Calculated properties

ordered Ge₀.₅Si₂.₅N₄ [#6], +0.8% uniaxial strain along [100] by PBE → lattice constant a 7.779 Å, lattice constant b 2.952 Å, lattice constant c 7.737 Å, density 3.511 g/cm³, mean distance to the nearest neighbour 1.751 Å, shortest distance from Si to its first shell of neighbours 1.725 Å
Sc₃NiSi₃ [#12], -3% biaxial strain in the (001) plane by BLYP → density of states within about 0.4 eV of the Fermi level 0.623 states/eV per atom, energy relative to the unstrained cell 21.43 meV/atom, mean in-plane stress, positive in tension -6.747 GPa
AlSb [F-43m], -3.6% biaxial strain in the (001) plane by r2SCAN → lowest optical phonon at the zone centre (negative if imaginary) 325.7 cm⁻¹
GdRu₃Si₂ [#191] by PBEsol → formation energy -0.67 eV/atom
In₂GeSiO₇ [#8] by r2SCAN → bulk modulus 150 GPa
TaZn2 [Fd-3m] by revPBE → density of states at the Fermi level 0.406 states/eV per atom, shear modulus (Hill average) 89.54 GPa, Young's modulus (Hill average) 222.9 GPa, elastic constant C11 270.5 GPa, elastic constant C12 82.80 GPa, elastic constant C44 86.76 GPa
BaInAs [#156] by PBE (remark: without LO-TO splitting) → highest zone-center phonon 151 cm-1
Pb₃STe₂ [#164] by PBE → formation energy -0.44 eV/atom